{"compound": "C4Ta2Ti3", "space_group": "C2/m", "method": "r²SCAN", "volumetric mass density [g cm⁻³]": 8.84, "energy relative to the most stable decomposition products [meV/atom]": 35, "cohesive energy [eV atom⁻¹]": 7.60, "total density of states (TDOS) at EF [per eV per atom]": 0.28}
{"compound": "LiNb2O5", "space_group": "Cmcm", "system": "(110) slab", "method": "r²SCAN", "workfunction [eV]": 3.04}